Computed values

## Hf2Ta3NbC6 [Pm, No. 6]
r2SCAN meta-GGA results
electronic density of states near the Fermi level (within about 0.4 eV): 0.268 states/eV per atom